sapphire (Al$_{2}$O$_{3}$), Al-site Ge (Ge$_\text{Al}$), relaxed off-site Ge configuration, -3 charge state by PBEsol -> on-site force constant of Ge along the softest direction 15.8 eV/Å², intermediate principal value of the onsite force-constant tensor Φ$_{ii}$ of the germanium atom 16.3 eV/Å², on-site force constant of Ge along the stiffest direction 16.3 eV/Å²
GaSb, Ga-site Ge (Ge$_\text{Ga}$), q = +1 by PBEsol (remark: the host's gap nearly or wholly closes in this functional) -> direction-independent on-site spring constant k of germanium 8.8 eV/Å²
cubic BAs (F$\bar{4}$3m), B-site Ge (Ge$_\text{B}$), q = +1 by HSE06 (remark: from a small supercell, whose images affect the defect strongly) -> direction-independent on-site spring constant k of germanium 20.3 eV/Å²
InAs, In-site Ge (Ge$_\text{In}$), q = +1 by HSE06 -> direction-independent on-site spring constant k of germanium 10.3 eV/Å²
wurtzite BeO, Be-site Ge (Ge$_\text{Be}$), q = +2 by PBEsol -> on-site force constant of Ge along the softest direction 36.2 eV/Å², intermediate principal value of the onsite force-constant tensor Φ$_{ii}$ of the germanium atom 41.8 eV/Å², on-site force constant of Ge along the stiffest direction 41.8 eV/Å²
3C-SiC (F$\bar{4}$3m), C-site Ge (Ge$_\text{C}$), electrically neutral by r²SCAN -> direction-independent on-site spring constant k of germanium 27.5 eV/Å²
AlN, Al-site Ge (Ge$_\text{Al}$), q = +1 by r²SCAN -> on-site force constant of Ge along the softest direction 28.0 eV/Å², intermediate principal value of the onsite force-constant tensor Φ$_{ii}$ of the germanium atom 30.1 eV/Å², on-site force constant of Ge along the stiffest direction 30.1 eV/Å²
monoclinic Ga$_{2}$O$_{3}$, Ga-site Ge (Ge$_\text{Ga}$), Ga tetrahedral site, q = +1 by HSE06 -> on-site force constant of Ge along the softest direction 32.0 eV/Å², intermediate principal value of the onsite force-constant tensor Φ$_{ii}$ of the germanium atom 39.5 eV/Å², on-site force constant of Ge along the stiffest direction 41.0 eV/Å²
zinc-blende GaAs (F-43m), Ge on Ga's site, charge +1 by PBEsol -> direction-independent on-site spring constant k of germanium 10.8 eV/Å²
B3 AlP, P-site Ge (Ge$_\text{P}$), q = -1 by PBEsol -> direction-independent on-site spring constant k of germanium 12.0 eV/Å²
bixbyite In$_{2}$O$_{3}$ (Ia$\bar{3}$), In-site Ge (Ge$_\text{In}$), In(S$_{6}$) site, q = +1 by PBEsol -> on-site force constant of Ge along the softest direction 15.6 eV/Å², intermediate principal value of the onsite force-constant tensor Φ$_{ii}$ of the germanium atom 20.8 eV/Å², on-site force constant of Ge along the stiffest direction 20.8 eV/Å²
InP, P-site Ge (Ge$_\text{P}$), q = -1 by r²SCAN -> direction-independent on-site spring constant k of germanium 11.2 eV/Å²
GaP, P-site Ge (Ge$_\text{P}$), q = -1 by HSE06 -> direction-independent on-site spring constant k of germanium 14.1 eV/Å²